Compound  Space group  Case  Functional  Remark  ω<sub>max</sub>(Γ) [1/cm]
ordered NbHfGe<sub>0.5</sub>Si<sub>0.5</sub>  P4mm, no. 99  in the unit cell of Nb<sub>2</sub>Ti<sub>2</sub>GeSi  r2SCAN meta-GGA  without LO-TO splitting  427
InSiS3  P-31m  -0.5% biaxial strain in the (0001) plane  r2SCAN+D3(BJ)  without LO-TO splitting  592
TiMo5Pt2  P-4m2  -  PET-OMat-S (machine-learned potential)  without LO-TO splitting  312
CoNiSn4  R-3m  -  r2SCAN meta-GGA  without LO-TO splitting  203
Na<sub>2</sub>ZnSiS<sub>4</sub>  I-4, no. 82  in the unit cell of Na<sub>2</sub>ZnSiSe<sub>4</sub>  r2SCAN meta-GGA  without LO-TO splitting  465
Ba<sub>2</sub>LuPO<sub>6</sub>  Fm-3m, no. 225  -  r2SCAN meta-GGA  without LO-TO splitting  758
Cd<sub>2</sub>Sn<sub>2</sub>As<sub>2</sub>BiSb  C2, no. 5  -  SevenNet-l3i5+D3(BJ) (machine-learned potential)  without LO-TO splitting  198
L12 Pt<sub>3</sub>Sn  Pm-3m, no. 221  -  DFT (PBEsol)  without LO-TO splitting  176
NbFe2In  Fm-3m  +2% biaxial strain in the (110) plane, other dimensions held  DFT (PBEsol)  without LO-TO splitting  242
Cu2Hg2In2TeS5  P1  -  DFT (PBEsol)  without LO-TO splitting  314
digallium pentatelluride  I4/m, no. 87  (001)-plane biaxial strain: +1.2%  DFT (PBEsol)  without LO-TO splitting  231
K3Cd2Cl7  I4/mmm  on the lattice of Rb3Cd2Cl7  r2SCAN meta-GGA  without LO-TO splitting  248
PtNiSe<sub>4</sub>  C2/m, no. 12  -  r2SCAN+D3(BJ)  without LO-TO splitting  270
BaBi2O4  C2/m  -  PET-OMAD-S+D3(BJ) (machine-learned potential)  without LO-TO splitting  632
AgNi<sub>2</sub>AlO<sub>4</sub>  I-42m, no. 121  in the unit cell of AgZn<sub>2</sub>AlO<sub>4</sub>  r2SCAN meta-GGA  doubtful: the run may have ended in a false, metastable or unconverged electronic or spin state; without LO-TO splitting  695
PbMg4Se5  Imm2  -  r2SCAN meta-GGA  without LO-TO splitting  308